Formula	System	Functional	Remark	⁹¹Zr anisotropic hyperfine coupling constant b (A∥ = a + 2b) [MHz]
m-ZrO2	barium dopant on a zirconium site, charge -1, spin 1/2, about C1 symmetry, nucleus: Zr with 7 O at 2.05 to 2.23 Å, 2.19 Å from the atom with the most spin	r²SCAN on HSE06 geometries	this charge is never the stable one; the isotropic part lacks core polarization; in a test radical the isotropic part was over 25% off the all-electron value	0.33